crystal; system; functional; remark; result
free-standing ZrO₂ slab (parent phase: polar orthorhombic Pca21, orientation: (001), cation layers: 6); polar axis c, 1×2 cell, with 2 × (OH⁻ added on the positive face and H⁺ added on the negative face), doped with 2 Ga for Zr and 1 O vacancy per 53 Å² cell, dopants in the outermost cation layer at the polarization's positive face; r2SCAN on r2SCAN+rVV10 geometries; "not checked against measurements; includes a lasting rearrangement of the host"; incorporation energy per Ga dopant from β-Ga₂O₃, with monoclinic ZrO₂ as by-product 0.151 eV per Ga
free-standing Hf₀.₅Zr₀.₅O₂ slab (parent phase: polar orthorhombic Pca21, orientation: (001), cation layers: 6); polar axis c, Hf and Zr in alternate planes, 1×2 cell, with 2 × (OH⁻ added on the positive face and H⁺ added on the negative face), doped with 2 Ga for Hf and 1 O vacancy per 53 Å² cell, dopants in the middle layers; PBEsol on r2SCAN+rVV10 geometries; "not checked against measurements; the doped film is only metastable; includes a lasting rearrangement of the host; includes a rearrangement of a face"; incorporation energy per Ga dopant from β-Ga₂O₃, with monoclinic HfO₂ as by-product 0.601 eV per Ga